Calculated properties

compound  case  functional  remark  result
fluorinated wurtzite-phase ZnO(10-10) carrying 11.9 F/nm²  F atom (in F5Mo; bonded to Mo; one of 3 alike) of reacted MoF6 (split into F5MoO (with O from the slab, on Zn) and F (on Zn)), adsorbed at a surface density of 0.75 × 10¹⁴ per cm²  HSE06 ΔSCF on r2SCAN+rVV10 geometries  not checked against measurements; the surface is metastable, as it has a lower form; other products may be lower; less sure, as electrons probably drifted into a level that the hole pulls down  F 1s binding energy minus that of F bonded to Mo in gaseous MoF6 -1.08 eV
clean RuAl(110)  F atom (in FS; bonded to S) of reacted SF4 (split into FS (on Ru), F (on Al) and 2 × F (on Al and Ru)), adsorbed at a surface density of 1.00 × 10¹⁴ per cm²  r2SCAN ΔSCF on r2SCAN+rVV10 geometries  not checked against measurements; other products may be lower  ΔE_B(F 1s) + Φ(adsorbate-free surface), relative to the average over 4 F bonded to S in gaseous SF4 -5.65 eV; initial-state part of the F 1s shift (relative to F bonded to S in gaseous SF4, a mean over 4 such atoms, after adding the adsorbate-free surface's work function) -1.76 eV; final-state (screening) part of the F 1s shift (relative to F bonded to S in gaseous SF4, a mean over 4 such atoms, after adding the adsorbate-free surface's work function) -3.89 eV
clean TiN(100)  F atom (bonded to Ti of the surface; one of 3 alike) of reacted SF4 (split into FS (on Ti) and 3 × F (on Ti)), adsorbed at a surface density of 0.86 × 10¹⁴ per cm²  PBEsol ΔSCF on r2SCAN+rVV10 geometries  not checked against measurements; other products may be lower  ΔE_B(F 1s) + Φ(adsorbate-free surface), relative to the average over 4 F bonded to S in gaseous SF4 -7.13 eV
adsorbate-free β-Si3N4(0001)  F atom (in CF2; bonded to C; one of 2 alike) of reacted CF4 (split into CF2 (on N) and 2 × F (on Si)), adsorbed at a surface density of 0.67 × 10¹⁴ per cm²  HSE06 ΔSCF on r2SCAN+rVV10 geometries  not checked against measurements; the surface is metastable, as it has a lower form; other products may be lower  F 1s binding energy minus that of F bonded to C in gaseous CF4 -1.81 eV
baddeleyite-type hafnium(IV) oxide  defect pair of a Sr atom occupying a Hf lattice site and F in an interstitial position, charge -3, atom: F with 3 Hf at 2.21 to 2.82 Å, 7 O at 2.36 to 2.75 Å and 1 Sr at 2.48 Å, part of the defect  HSE06 ΔSCF on r2SCAN geometries  such values missed their lab check, which had only other elements  F 1s core-level shift with respect to F_O in the +1 charge state -2.49 eV
pristine bixbyite-type Y2O3(111)  F atom (in F5Mo; bonded to Mo; F-Mo 1.86 Å) of reacted MoF6 (split into F5Mo (on O and Y) and F (on Y)), adsorbed at a surface density of 0.52 × 10¹⁴ per cm²  r2SCAN ΔSCF on r2SCAN+rVV10 geometries  not checked against measurements; other products may be lower; less sure, as electrons probably drifted into a level that the hole pulls down  F 1s binding energy minus that of F bonded to Mo in gaseous MoF6 -3.50 eV; screening contribution to the F 1s binding energy shift with respect to F bound to Mo in gaseous MoF6 -1.56 eV
bare Ir(111) slab  F atom (bonded to Ta, and to Ir of the surface; one of 2 alike) of intact adsorbed TaF5, adsorbed at a surface density of 0.98 × 10¹⁴ per cm²  r2SCAN ΔSCF on r2SCAN+rVV10 geometries  not checked against measurements  ΔE_B(F 1s) + Φ(adsorbate-free surface), relative to the average over 5 F bonded to Ta in gaseous TaF5 -3.56 eV; initial-state part of the F 1s shift (relative to F bonded to Ta in gaseous TaF5, a mean over 5 such atoms, after adding the adsorbate-free surface's work function) -0.49 eV; final-state (screening) part of the F 1s shift (relative to F bonded to Ta in gaseous TaF5, a mean over 5 such atoms, after adding the adsorbate-free surface's work function) -3.07 eV
zircon-type hafnium(IV) silicate  defect pair of a F atom occupying an O lattice site and a vacant Hf site, charge -3, atom: F with 1 Si at 1.62 Å and 1 Hf at 2.40 Å, part of the defect  PBEsol ΔSCF on r2SCAN geometries  such values missed their lab check, which had only other elements  F 1s core-level shift with respect to F_O in the +1 charge state -2.10 eV